Computed values

Q: What does DFT-r2SCAN give for RbCsMgBr3Cl in Imm2?
A: The calculated density is 3.609 g/cm³, the ⟨d_NN⟩ is 2.884 Å, the unit-cell edge length a is 5.075 Å, the unit-cell parameter b is 5.369 Å, the unit cell dimension c is 17.49 Å and the mean nearest-neighbour distance of Cl is 2.537 Å.

Task: estimate the DFT-r2SCAN result for tetragonal ordered AlAs₀.₆Sb₀.₄ in I4̄m2 (remark: without LO-TO splitting).
Answer: ω_max(Γ) 370 cm^-1

Q: What does revTPSS give for orthorhombic PtPdW in Cmcm?
A: The calculated energy gap is 0.00 eV.

Q: What does BEEF-vdW give for tetragonal SnAgCu in P4/nmm?
A: The V/N is 21.2 Å^3/atom.